First-principles data

* ScIn$_7$N$_8$ (No. 12), -3% axial strain in the [001] direction: PBE energy difference ΔE with respect to the unstrained lattice 9.684 meV atom⁻¹, axial stress under uniaxial loading (tensile positive) -8.015 GPa
* Sn$_4$GeSi$_3$ (No. 160), +1% biaxial strain parallel to (0001): PET-OMat-S (machine-learned potential) energy difference ΔE with respect to the unstrained lattice 1.176 meV atom⁻¹, average in-plane stress (tensile positive) 0.670 GPa
* Zn$_2$As$_2$O$_7$ (No. 12), -1% biaxial strain parallel to (010): PBEsol energy difference ΔE with respect to the unstrained lattice 1.099 meV atom⁻¹, average in-plane stress (tensile positive) -1.326 GPa
* α-GeTe, +2% (0001) biaxial strain, out-of-plane dimension fixed: PBEsol energy difference ΔE with respect to the unstrained lattice 7.351 meV atom⁻¹, average in-plane stress (tensile positive) 2.346 GPa
* GeSi$_2$ (No. 12), -1.5% biaxial strain parallel to (001): PW91 energy difference ΔE with respect to the unstrained lattice 5.310 meV atom⁻¹, average in-plane stress (tensile positive) -2.619 GPa
* Sc$_3$InAlN$_5$ (No. 44), -1.5% biaxial strain parallel to (001): PBE energy difference ΔE with respect to the unstrained lattice 7.351 meV atom⁻¹, average in-plane stress (tensile positive) -6.883 GPa
* LaPd$_5$ (No. 191), -1.5% biaxial strain parallel to (0001): PET-MAD-S 1.6 (machine-learned potential) energy difference ΔE with respect to the unstrained lattice 6.151 meV atom⁻¹, average in-plane stress (tensile positive) -3.652 GPa
* HfN (P63/mmc), -3% biaxial strain in the (0001) plane: PET-MAD-S 1.6 (machine-learned potential) energy difference ΔE with respect to the unstrained lattice 37.84 meV atom⁻¹, average in-plane stress (tensile positive) -19.02 GPa
* MgZnO$_2$ (No. 8), +1.5% biaxial strain parallel to (001): PBEsol energy difference ΔE with respect to the unstrained lattice 2.811 meV atom⁻¹, average in-plane stress (tensile positive) 2.609 GPa
* BiIn3O6 (R3), -1% biaxial strain in the (11-20) plane: PBEsol energy difference ΔE with respect to the unstrained lattice 1.836 meV atom⁻¹, average in-plane stress (tensile positive) -1.955 GPa
* In5AlPSb5 (Cm), +2% uniaxial strain along [100], other dimensions held: MACE-MPA-0 (machine-learned potential) energy difference ΔE with respect to the unstrained lattice 2.533 meV atom⁻¹, axial stress under uniaxial loading (tensile positive) 1.213 GPa
* BaSrTi$_2$O$_6$ (No. 225), -3% biaxial strain parallel to (111): CHGNet 0.3.0 (machine-learned potential) energy difference ΔE with respect to the unstrained lattice 23.44 meV atom⁻¹, average in-plane stress (tensile positive) -10.31 GPa